Computed values

Task: estimate the r2SCAN on HSE06 geometries result for the arsenic–chlorine complex (As_Si–Cl_C) in 4H-SiC (P6₃mc, hexagonal) (4H polytype, charge -1, spin 1/2, on the hexagonal site of C and the hexagonal site of Si, about C1 symmetry, nucleus: C with 4 Si at 1.84 to 1.89 Å, 1.84 Å from the atom with the most spin) (remark: in a test radical the isotropic part was over 25% off the all-electron value).
Answer: ¹³C isotropic hyperfine parameter a_iso 31.5 MHz and b(¹³C) (where A∥ = a + 2b) 2.50 MHz

Q: What does PBEsol on HSE06 geometries give for indium at a substitutional site (In_C) in cubic diamond (C) (charge 0, spin 1/2, about C3v symmetry, nucleus: C with 3 C at 1.49 to 1.51 Å and 1 In at 1.89 Å, 3.11 Å from the atom with the most spin, mean of 3 alike)?
A: The ¹³C isotropic hyperfine parameter a_iso is 0.74 MHz, the b(¹³C) (where A∥ = a + 2b) is 5.13 MHz and the ∫(ρ↑ − ρ↓) dV over the atom's Voronoi cell is 0.039 electrons.